Calculated properties

Within HSE06 ΔSCF on r²SCAN+rVV10 geometries, a surface Hf atom (bonded to 6 O, and to F of the adsorbate; 1.9 Å below the adsorbate-free surface's top heavy atom) beside intact adsorbed hexafluorobutadiene on hydroxyl-covered monoclinic HfO₂(1̄11) with OH densities of 2.3 nm⁻² (terminal) and 2.3 nm⁻² (bridging) (θ = 0.76 nm⁻²) (remark: its lab check passed, but had no case like this; a bond of the surface opens; less sure for a transition metal in a compound) is found to have a hafnium 4f7/2 core-electron binding energy shift (ΔCEBE) from the same level in the substrate of 0.21 eV.